Calculated properties

Compound & Symmetry & Case & observed & Theory & Remark & Result \\
\hline
zinc blende beryllium telluride & - & - & - & HSE06+D3 & - & ε_s 7.8 \\
ZnHf2S4 & Fd-3m & - & - & DFT (r2SCAN) & - & optical transmission window width above the lowest-energy plasmon 1.01 eV; spectrally averaged (700–1350 nm) volume-normalised absorption of a small nanosphere in water 29.9 μm² per μm³ \\
NiBe2 & Fd-3m & spin-orbit: if heavy & - & isotropic Eliashberg theory in r2SCAN & - & isotropic Eliashberg T_c (r2SCAN, SOC-corrected where applicable) 0.8 K \\
ZnIr2Se4 & Fd-3m & temperature: 300 & - & hybrid DFT (HSE06) & - & BTE-calculated κ_latt in the direction of easiest heat flow at 300 K (DFT-HSE06) 19.83 W/m·K; average lattice thermal conductivity without isotope scattering at 300 K from the Boltzmann transport equation using HSE06 20.43 W/m·K; fraction of the scattering of heat-carrying phonons arising from four-phonon (4ph) processes in an HSE06 Boltzmann transport calculation at 300 K 4.2 %; phonon mean free path at 50% cumulative lattice thermal conductivity at 300 K (BTE, HSE06) 205.1 nm; κ_L along a at 300 K (HSE06, BTE) 19.83 W/m·K; κ_lat along the b axis at 300 K from the phonon Boltzmann equation in HSE06 19.83 W/m·K \\
Tm2GaAs2 & P4/nmm & - & - & DFT (r2SCAN) & 4f moments left out & net magnetization 0.00 μ_B/atom \\
CsAcSiO4 & P212121 & - & - & DFT (r2SCAN) & - & theoretical electronic band gap 5.51 eV \\
PbTi2O6 & C2/m & - & - & the Bethe-Salpeter equation (on r2SCAN's bands) & - & E_b^BSE (lowest singlet exciton) 0.219 eV; ΔE_ST 23.8 meV; energy of the first non-dark singlet exciton relative to the lowest singlet 111 meV \\
Cu2Ta4O11 & C2221 & - & - & r2SCAN+U & - & κ_L along a at 300 K (BTE, r2SCAN+U) 1.25 W/m·K; lattice contribution to the thermal conductivity along b at 300 K (Peierls–Boltzmann equation, r2SCAN with a Hubbard U correction) 1.35 W/m·K; lattice thermal conductivity along the c axis at 300 K (BTE, r2SCAN+U) 2.01 W/m·K; r2SCAN+U Boltzmann-transport lattice thermal conductivity κ_l along the highest-κ direction at 300 K 2.01 W/m·K; mean free path at which the normalized cumulative κ_ph reaches 0.5 at 300 K in r²SCAN+U BTE calculations 4.8 nm; directionally averaged isotopically pure lattice thermal conductivity κ_lat at 300 K from the Boltzmann transport equation with r²SCAN+U 1.54 W/m·K \\
TiSnO3 & R3m & - & - & r2SCAN with the gap of HSE06, with independent particles & - & k_film(633 nm) 0.00; real part of the film's complex refractive index at 633 nm 2.63 \\
Mg3Ta5Au4 & P4/mmm & spin-orbit: if heavy & - & the bands' velocities (r2SCAN, with PBEsol's spin-orbit correction) & - & ω_p (r2SCAN + SOC correction, if any) 4.52 eV \\
Ba2Au3Ga5 & Ibam & - & - & DFT (r2SCAN) & - & ΔH_f -0.60 eV/atom \\
antimony selenide (Sb2Se3) & P-3m1 & - & Sb2Se3 (Pnma): cohesive energy 2.82 eV per atom (heats of formation); Sb2Se3 (orthorhombic, Pnma): density 5.84 g/cm³ & r2SCAN+rVV10 & - & crystallographic density D_x 5.77 g/cm3; crystal binding energy relative to isolated atoms 3.01 eV/atom \\